Simulation summary

SiSn in Cm by PBE0 (remark: doubtful: the step to a band edge, which was taken from another method's bands, may not hold here) => calculated E_g 0.00 eV
intermetallic ZrMoRuAu in F-43m, at 2 GPa by PBE => calculated E_g 0.00 eV
Ir2Si (iridium silicide) in P63/mmc, at 10 GPa by MS2 => calculated E_g 0.00 eV
GaAlAs2 in P-4m2, -3% biaxial strain in the (001) plane by r2SCAN+D3(BJ) => calculated E_g 1.47 eV
intermetallic TaPd5 in F-43m, on the lattice of HfPd5 by PBEsol => calculated E_g 0.00 eV
zirconium oxysulfide in P213, +2.25% biaxial strain in the (001) plane, other dimensions held by HSE06@PBE => calculated E_g 3.76 eV
ZrTiSe4 in Pmmn by PBE (remark: doubtful: the gap is so narrow that the bands may be crossed or inverted) => calculated E_g 0.11 eV
CaZn2S2Se in Imm2 by PBE+SOC => calculated E_g 1.88 eV
Ti2CrN3 (titanium chromium nitride) in P-3m1, +2.25% shear strain between [1-100] and [0001] by LDA => calculated E_g 0.00 eV
B-niobium(V) oxide, -1% uniaxial strain along [100] by PBE => calculated E_g 2.57 eV [observed: Nb2O5 (phase not stated): band gap 3.4 eV (n-type)]
HfMoCN in R3m, on the lattice of TiMoCN by r2SCAN => calculated E_g 0.00 eV
LiLaMgAs2 (lithium lanthanum magnesium arsenide) in Pmmm, at 5 GPa by PBEsol => calculated E_g 0.00 eV